First-principles data

Formula; Symmetry; Method; Result
CuHf3Zn2; P4/mmm; DFT-r2SCAN; "optical reflectivity R at 450 nm 52 %; optical reflectivity R at 550 nm 54 %; optical reflectivity R at 633 nm 54 %; optical reflectivity R at 650 nm 54 %"
GeNSc3; Cmcm; DFT-r2SCAN; "stiffness coefficient c44 92.1 GPa; stiffness coefficient c55 92.6 GPa; stiffness coefficient c66 85.4 GPa"
Mg2Cu3Ga; P63/mmc; DFT-r2SCAN; formation energy per atom -0.24 eV per atom
NaLi2Co(CO3)(PO4); P21; r2SCAN+U; b-axis hole mass m_h,b 19 m0
Ag3Cl6Na2Tl; C2/m; r2SCAN+rVV10; cell volume per atom 22.9 Å3/atom
AgBrS3; P-1; DFT-HSE06; computed bandgap 2.44 eV
ScMgIr; I4mm; DFT-r2SCAN; "EFG V_zz (Sc) 2.13 ×10²¹ V/m²; EFG asymmetry parameter η at the Sc site 0.00; modulus of the scandium nuclear quadrupole coupling e²Qq/h 11.4 MHz; highest ν_NQR(Sc) 2.43 MHz; EFG V_zz (Mg) 0.34 ×10²¹ V/m²; EFG asymmetry parameter η at the Mg site 0.00"
RbLuBeS3; Cmcm; DFT-HSE06; computed bandgap 3.61 eV
FrHPo; Amm2; r2SCAN+rVV10; "real part of the relative permittivity at 633 nm 1.0; Im(ε) at 633 nm 0.25"
CrO6TiV2; R3; r2SCAN+U; effective mass of electrons in the (001) plane 16 m0
Sb3Te2S; P-3m1; r2SCAN+rVV10; "Sb 5s projected DOS at the Fermi level (states/eV per Sb atom) 0.001; Sb 5p projected DOS at the Fermi level (states/eV per Sb atom) 0.004; Te 5s projected DOS at the Fermi level (states/eV per Te atom) 0.001; Te 5p projected DOS at the Fermi level (states/eV per Te atom) 0.002; S 3p projected DOS at the Fermi level (states/eV per S atom) 0.00"
SrCoN3; C2/m; DFT-HSE06; computed bandgap 1.90 eV
Br5In4K; I4/m; r2SCAN+rVV10; "average K Bader charge 0.83 e; average In Bader charge 0.72 e; average Br Bader charge -0.74 e"
AgCr4InSe8; F-43m; DFT-HSE06; computed bandgap 0.67 eV
Ba3CdNb2O9; P-3m1; DFT-r2SCAN; "average Bader volume of Ba 22.5 Å³; average Bader volume of Cd 13.1 Å³; average Bader volume of Nb 8.9 Å³; average Bader volume of O 13.4 Å³"
Ba4BiI3; P2/c; r2SCAN+rVV10; bulk resistivity times mean free path along the axis where the product is largest 39.2 ×10⁻¹⁶ Ω m²
MoO6ScSr2; P21/c; DFT-HSE06; computed bandgap 1.13 eV
Co2CrO24P6Ti3; R3; r2SCAN+U shifted to the HSE06 gap; "computed optical absorption onset relative to E_g 0.00 eV; threshold energy for direct absorption of 10 per micrometer 1.47 eV; absorption coefficient at 589 nm from direct transitions 0.00 per μm; theoretical maximum power conversion efficiency of a 0.5 μm thick solar cell from direct absorption 11.9 %"
AmBr6Li3; C2; r2SCAN+rVV10; "magnitude of the Am spin magnetic moment with spin-orbit coupling 5.65 Bohr magnetons; total spin magnetic moment with spin-orbit coupling 5.84 μB per formula unit"
CdCl6KU; P-31c; r2SCAN+U; net magnetization 0.33 μ_B/atom
BiNi9S8Te; P4/mmm; DFT-HSE06; computed bandgap 0.00 eV
SnZr; Pnma; DFT-r2SCAN; "unscreened plasma frequency 2.05 eV; rms band velocity at the Fermi level 4.37 ×10⁵ m/s; ρ_0λ product 53.2 ×10⁻¹⁶ Ω m²; smallest intraband plasma frequency 1.97 eV; maximum plasma frequency 2.09 eV; figure of merit ρλ along the optimal transport axis 50.2 ×10⁻¹⁶ Ω m²"
Br6InK2Tl; R3; r2SCAN+rVV10; "K 3p PDOS per atom integrated over occupied states 6.0; mean energy of the filled potassium 3p states measured from the valence band edge -12.43 eV; Tl 6s PDOS per atom integrated over occupied states 1.9; mean energy of the filled thallium 6s states measured from the valence band edge -3.32 eV; Tl 6p PDOS per atom integrated over occupied states 0.9; In 5s PDOS per atom integrated over occupied states 0.9"
AsP2Sc4; Cmcm; DFT-r2SCAN; "d ln μ/d ln V of the magnetic moment μ 0.81; K 91.2 GPa"